TaOIBrCl (space group C2/m) | r²SCAN+rVV10 | average QTAIM atomic volume of Ta: 11.3 Å³ | average QTAIM atomic volume of O: 14.5 Å³ | average QTAIM atomic volume of I: 43.7 Å³ | average QTAIM atomic volume of Br: 33.1 Å³ | average QTAIM atomic volume of Cl: 30.2 Å³